First-principles data

Nb₂AgSe₂S₄ (space group C2/m); r2SCAN+rVV10; calculated E_gap 0.0 eV
Mo(Se₀.₇₄₂₅Te₀.₂₅₇₅)₂ (space group R3m), randomly substituted solid solution; HSE06; calculated E_gap 1.4 eV
GeTaSe₄ (space group C2/m); r2SCAN+rVV10; calculated E_gap 0.0 eV
Sn₀.₅Ge₀.₅O₂ (space group P4₂/mnm), randomly substituted solid solution; HSE06; calculated E_gap 3.0 eV
AlLa₃O₆ (space group Cmc2₁); r2SCAN; calculated E_gap 4.7 eV
Ni₀.₈₇₅Zn₀.₁₂₅WO₄ (space group P2/c), randomly substituted solid solution; HSE06; calculated E_gap 4.1 eV
GdAl₀.₆₂₅Ga₀.₃₇₅O₃ (space group Pnma), randomly substituted solid solution; HSE06; calculated E_gap 6.9 eV
AgGa(Te₀.₂₅S₀.₇₅)₂ (space group I-42d), randomly substituted solid solution; HSE06; calculated E_gap 1.5 eV
LuV0.25Cr0.75O3 (space group Pnma), random alloy; HSE06; calculated E_gap 3.0 eV
Fe₀.₇₅Al₀.₂₅F₃ (space group R-3c), randomly substituted solid solution; HSE06; calculated E_gap 5.4 eV
La0.875Y0.125VO4 (space group I41/amd), random alloy; HSE06; calculated E_gap 4.6 eV
MoSe0.5Te1.5 (space group P63/mmc), random alloy; HSE06; calculated E_gap 1.3 eV
Al3.778B0.222C3 (space group R-3m), random alloy; HSE06; calculated E_gap 2.2 eV
Ti₄La₅O₁₅ (space group P-3c1); r2SCAN; calculated E_gap 0.0 eV
FeNb₄P (space group P4/mcc); r2SCAN; calculated E_gap 0.0 eV
Ti0.9Zr0.1S3 (space group P21/m), random alloy; HSE06; calculated E_gap 1.2 eV
ZnV0.5Fe1.5O4 (space group Fd-3m), random alloy; HSE06; calculated E_gap 1.9 eV
Ni₀.₂₅Co₀.₇₅Ta₂O₆ (space group P4₂/mnm), randomly substituted solid solution; HSE06; calculated E_gap 3.9 eV
SrFeC (space group P4/nmm); r2SCAN+rVV10; calculated E_gap 0.0 eV
Zn₀.₆₂₅Cu₀.₃₇₅WO₄ (space group P2/c), randomly substituted solid solution; HSE06; calculated E_gap 3.3 eV
Ca₀.₅Sr₀.₅V₄O₉ (space group P4/n), randomly substituted solid solution; HSE06; calculated E_gap 4.0 eV
Y₄.₅Sc₁.₅WO₁₂ (space group R-3), randomly substituted solid solution; HSE06; calculated E_gap 4.7 eV
Zn(V₀.₇₅Fe₀.₂₅)₂O₄ (space group I4₁/a), randomly substituted solid solution; HSE06; calculated E_gap 2.2 eV
CoNbP (space group Pnma); r2SCAN; calculated E_gap 0.0 eV